Calculated properties

otherwise adsorbate-free Ge(001)-(2×1), reaction AsH2* → AsH* + H* (decomposition of an adsorbed fragment; the group's H moves to a surface Ge atom that is bonded to its site, and its As atom bonds to a surface Ge atom that is bonded to its site) at neighbouring atoms of two dimers in one row (Ge-AsH2 and Ge-H), periodic surface cell, 2.56 nm² by r²SCAN+rVV10 => d(H-Ge) of the new bond, product 1.55 Å, d(As-Ge) of the new bond, product 2.48 Å